Computed values

At the DFT-r2SCAN level, a NaP₄N₇(31-1) slab (C2/c) (remark: perhaps lowered by a distortion) shows a surface energy of 1.57 J/m2.
At the DFT-r2SCAN level, La₃Co₂Sn₇ (Cmmm) shows a net moment of 0.12 μB/atom.
At the DFT-HSE06 level, Mg₃MoN₄ (I-42m) shows a calculated least direct gap of 3.86 eV.
At the DFT-r2SCAN level, an ordered Mn₃Ge₀.₅Si₀.₅(100) slab (P4/mmm) shows a surface energy of 1.88 J/m2.
According to DFT-r2SCAN, a Fe₈Co₂Ga(112) slab (C2/m) has a surface energy of 2.37 J/m2.
At the DFT-r2SCAN level, ZnAlPSe (R3m) shows a density of 3.91 g/cm³, an energy above competing phases of 9 meV/atom and a cohesive energy of 3.53 eV/atom.
At the r2SCAN+U level, V6O13 (C2/m) shows a shear modulus of 74 GPa and a Young's modulus of 194 GPa.
At the DFT-r2SCAN level, LuPaO₄ (P4/mmm) shows a bulk modulus of 218 GPa.